Calculated properties

1. Cd diffusion along the Σ5 (210)[001] symmetric tilt grain boundary in fcc Cu: DFT-PBEsol (remark: the same calculation in r2SCAN missed its lab check) excess energy of Cd on a substitutional site over the most favorable Cd configuration there 0.07 eV, energy of the Cd_Cu–V_Cu pair relative to the most stable Cd state there 0.00 eV